{"compound": "hydroxylated α-Al₂O₃(0001) (15.3 bridging OH/nm²)", "system": "surface O atom (bonded to 4 Al; 2.2 Å below the surface's top heavy atom; one of 21 alike)", "method": "r2SCAN+rVV10", "d_min(O–Al) [Å]": 1.85, "longest O-Al bond distance [Å]": 1.97}